Calculated properties

WBr2 on W(110) / rev-vdW-DF2 / shortest W(adsorbate)–W(surface) bond length: 2.53 Å / shortest Br-W distance (adsorbate Br, surface W): 2.74 Å / d_W–Br of the adsorbed species: 2.50 Å